Compound, Space group, Case, Method, Remark, Result
Mn2RhIn, #216, at the lattice parameters of Mn2CoIn, mBEEF, -, DOS near EF (about ±0.2 eV) 0.297 states/eV per atom; mean carrier speed at the Fermi energy 6.307 10⁵ m/s; near-EF spin polarization 40.66 %; highest spin moment of any atom 3.916 Bohr magnetons
W2RuNi, #25, uniaxial strain ∥ [001]: -1%, r²SCAN, "doubtful: the average over energy may be far from the value at the Fermi level itself, and can even change the other way", DOS near EF (about ±0.2 eV) 0.859 states/eV per atom
ScBiSe, #139, -, GGA-PBEsol, "doubtful: the k-mesh, or the interpolation on it, may be too coarse", DOS near EF (about ±0.2 eV) 0.123 states/eV per atom
Ru2RhCo, #10, -, HSE, "doubtful: the average over energy may be far from the value at the Fermi level itself, and can even change the other way", DOS near EF (about ±0.2 eV) 0.762 states/eV per atom